DFT results

With r²SCAN+rVV10, we obtain for a surface Zr atom (bonded to 6 O; 1.8 Å below the adsorbate-free surface's top heavy atom) beside reacted XeF2 (split into Xe (with no bond to the surface) and 2 × F (on Zr)) on hydroxylated (-111) surface of monoclinic ZrO2 with 4.5 bridging OH groups per nm² (0.75 nm⁻² coverage) (remark: other products may be lower) a shortest Zr–O bond length of 2.03 Å and a maximum Zr–O bond length of 2.19 Å.